First-principles data

Formula & Space group & Method & VBM depth below vacuum (semi-local functional) [eV] & Electron affinity E$_{ea}$ calculated with a semilocal XC functional [eV] \\
\hline
silver gallium telluride(110) surface & I-42d & r2SCAN+D3 & 5.11 & 4.30 \\